Q: What does r2SCAN+rVV10 give for trigonal zirconium(IV) sulfide (ZrS2) [No. 164] (1T polytype, in tension along [0001], other stresses relaxed)?
A: The separation of the zirconium–sulfur neighbours most extended by the load at 10% applied tensile strain is 2.568 Å, the separation of the zirconium–sulfur neighbours most extended by the load at 12.5% applied tensile strain is 2.568 Å and the separation of the zirconium–sulfur neighbours most extended by the load at 15% applied tensile strain is 2.568 Å.